Simulation summary

rhombohedral LiPb(10-11)/orthorhombic Ta<sub>3</sub>I<sub>7</sub>(001) / r²SCAN+rVV10 / minimum atom–atom distance between film and substrate 2.79 Å / interface dipole potential step ΔV -1.93 eV
hexagonal Ti<sub>2</sub>AlN(0001)/cubic BaO(100), fit 2 / r²SCAN+rVV10 / minimum atom–atom distance between film and substrate 1.78 Å / interface dipole potential step ΔV 3.02 eV
Fm-3m Al(100) on Fm-3m SnTe(100) / r²SCAN+rVV10 / minimum atom–atom distance between film and substrate 2.86 Å / interface dipole potential step ΔV 0.232 eV
orthorhombic Ir<sub>2</sub>Si(010)/trigonal SiO<sub>2</sub>(10-10) / r²SCAN+rVV10 / minimum atom–atom distance between film and substrate 1.69 Å
tetragonal TaP(103)/rhombohedral KSmS<sub>2</sub>(10-14), fit 2 / r²SCAN+rVV10 / minimum atom–atom distance between film and substrate 2.57 Å / interface dipole potential step ΔV 1.26 eV
I4/mmm Rb2HgO2(110) on Fd-3m Si(111), fit 3 / r²SCAN+rVV10 / minimum atom–atom distance between film and substrate 1.60 Å
tetragonal V<sub>5</sub>Si<sub>3</sub>(110)/tetragonal AlInP<sub>2</sub>(100) [zincblende (110)] / r²SCAN+rVV10 / minimum atom–atom distance between film and substrate 2.35 Å / interface dipole potential step ΔV -0.280 eV
P4/mmm PdHg(101) on Pnnm RuSb2(110), fit 2 / r²SCAN+rVV10 / minimum atom–atom distance between film and substrate 2.59 Å / interface dipole potential step ΔV 0.290 eV
Fm-3m Co2MnSi(110) on Fm-3m Co2MnAl(110) / r²SCAN+rVV10 / minimum atom–atom distance between film and substrate 2.36 Å / Φ(film) − Φ(substrate) -0.0481 eV
rhombohedral LaCuO<sub>2</sub>(01-12)/cubic Si(100) / r²SCAN+rVV10 / minimum atom–atom distance between film and substrate 1.72 Å
orthorhombic LaOS(201)/cubic Ge(100) / r²SCAN+rVV10 / minimum atom–atom distance between film and substrate 1.80 Å / interface dipole potential step ΔV -0.357 eV
cubic Pt(111)/hexagonal Zr<sub>5</sub>Al<sub>3</sub>C(0001) / r²SCAN+rVV10 / minimum atom–atom distance between film and substrate 1.98 Å
orthorhombic Cu<sub>2</sub>SnTe<sub>3</sub>(010)/tetragonal Cu<sub>2</sub>CdGeTe<sub>4</sub>(103), fit 2 / r²SCAN+rVV10 / minimum atom–atom distance between film and substrate 2.54 Å / interface dipole potential step ΔV -0.216 eV
cubic TiTc(100)/orthorhombic Ag<sub>3</sub>PS<sub>4</sub>(100), fit 2 / r²SCAN+rVV10 / minimum atom–atom distance between film and substrate 2.26 Å / interface dipole potential step ΔV -0.711 eV
Fm-3m Ag(100) on Cmcm InPO4(011) / r²SCAN+rVV10 / minimum atom–atom distance between film and substrate 2.27 Å / interface dipole potential step ΔV -1.53 eV
rhombohedral PtCoO<sub>2</sub>(0001)/tetragonal CuInSe<sub>2</sub>(110) / r²SCAN+rVV10 / minimum atom–atom distance between film and substrate 2.38 Å / interface dipole potential step ΔV 0.956 eV
orthorhombic CoGe<sub>2</sub>(111)/tetragonal CuBSe<sub>2</sub>(101) / r²SCAN+rVV10 / minimum atom–atom distance between film and substrate 2.34 Å / interface dipole potential step ΔV 0.352 eV
cubic Cu(100)/tetragonal Ba<sub>2</sub>HfS<sub>4</sub>(001) / r²SCAN+rVV10 / minimum atom–atom distance between film and substrate 2.40 Å / interface dipole potential step ΔV 1.68 eV
hexagonal Zr(10-10)/orthorhombic Cu<sub>2</sub>HgSiSe<sub>4</sub>(110) / r²SCAN+rVV10 / minimum atom–atom distance between film and substrate 2.61 Å / interface dipole potential step ΔV -0.319 eV
cubic TiC(100)/rhombohedral SrCN<sub>2</sub>(01-12) / r²SCAN+rVV10 / minimum atom–atom distance between film and substrate 2.27 Å / interface dipole potential step ΔV 1.30 eV
monoclinic CuAl(11-2)/cubic CaO(100) / r²SCAN+rVV10 / minimum atom–atom distance between film and substrate 1.84 Å / interface dipole potential step ΔV 2.44 eV
P42/mnm MoO2(100) on Cmcm Sr2Ta2O7(010) / r²SCAN+rVV10 / minimum atom–atom distance between film and substrate 2.72 Å / interface dipole potential step ΔV -0.290 eV
tetragonal Pa(110)/trigonal PtS<sub>2</sub>(0001) / r²SCAN+rVV10 / minimum atom–atom distance between film and substrate 2.71 Å / interface dipole potential step ΔV -1.57 eV
cubic Mo<sub>3</sub>Si(111)/orthorhombic Pb<sub>3</sub>O<sub>4</sub>(110) / r²SCAN+rVV10 / minimum atom–atom distance between film and substrate 1.78 Å / interface dipole potential step ΔV -0.162 eV